Task: estimate the r²SCAN result for YbI2 (space group Pnnm, No. 58).
Answer: bulk modulus 21 GPa

Task: estimate the GGA-PBEsol result for ordered Mg0.75Cd0.25F2 (space group Cmmm, No. 65) ((100) in-plane biaxial strain of +1.5%).
Answer: volume 12.2 Å³/atom

Q: What does SCAN give for Bi2FeScO6 (space group P4/mmm) (on the lattice of Bi2FeAlO6)?
A: The density of states within about 0.2 eV of the Fermi level is 0.075 states/eV per atom, the spin polarisation near the Fermi level is -75.38 % and the largest spin moment on one atom is 0.918 μB.

Q: What does r²SCAN give for ordered Cd0.5Zn0.5Te (space group Pna2_1, No. 33) (under uniaxial strain of -3.6% in the [001] direction)?
A: The volume is 31.2 Å³/atom.

Task: estimate the HSE result for Zn5CdSSe5 (space group P3m1, No. 156).
Answer: calculated smallest direct gap 2.310 eV

Q: What does HSE give for Al4NiAg2 (space group R-3m, No. 166) (remark: without LO-TO splitting)?
A: The top optical phonon is 292 cm-1.

Task: estimate the PET-OMat-S (machine-learned potential) result for In3P2As (space group I4/mmm, No. 139).
Answer: energy of formation 0.01 eV/atom

Task: estimate the r²SCAN result for SnCoLa (space group P4/nmm, No. 129).
Answer: density of states within about 0.2 eV of the Fermi level 0.464 states/eV per atom, spin polarisation near the Fermi level -25.16 % and largest spin moment on one atom 1.778 μB

Task: estimate the r²SCAN result for CaSn2 (space group R-3m).
Answer: energy of formation -0.55 eV/atom

Task: estimate the GGA-PBEsol result for Sn3Pd2Cu6Sb (space group Pmm2, No. 25).
Answer: density 8.712 g/cm³, mean distance to the nearest neighbour 2.566 Å, lattice constant a 4.451 Å, lattice constant b 5.104 Å, lattice constant c 8.995 Å and mean distance from the Cu site to its 10 nearest neighbours 2.615 Å

Task: estimate the PBEsol+DMFT result for Au3Pd4V (space group Fmmm, No. 69) ((001) in-plane biaxial strain of -1%).
Answer: largest lasting moment of a d shell in the paramagnet 2.174 μB and largest instantaneous moment of a d shell 2.670 μB

Task: estimate the PET-OMat-S+D3(BJ) (machine-learned potential) result for C2H12F6N6Ti (space group C2/m) (at 8 GPa).
Answer: lowest optical phonon at the zone centre (negative if imaginary) 88.37 cm⁻¹